Calculated properties

With r2SCAN with HSE06 band edges, we obtain for F at the O position (F(O)) in NiAs-type BaO (space group P6_3/mmc) (remark: further charges may be stable) a (+1/0) CTL above the VBM of 3.79 eV and a (+1/0) CTL below the CBM of 0.02 eV.
With DFT-HSE06, we obtain for a Re–Cl defect pair (Re(Mo)–Cl(S)) in molybdenite (MoS2) (space group P6_3/mmc) (remark: at or just beyond a band edge in HSE06) a (0/−1) CTL above the VBM of 1.46 eV and a (0/−1) CTL below the CBM of -0.02 eV.